PBEsol+SOC gives NiPtO3 [R-3] a net magnetic moment μ of 0.00 μB/atom.
DFT (r2SCAN) predicts that MgCdZn4S6 [P3m1] has a mass density of 3.891 g/cm3, a mean NN distance of 2.358 Å, a lattice constant a of 3.889 Å, a lattice parameter c of 19.25 Å and a mean bond length between the S site and its 4 nearest neighbours of 2.391 Å.